DFT results

DFT-r2SCAN predicts that CsSc3Ta2W2O16 (space group P2/c) has a theoretical energy band gap of 3.80 eV.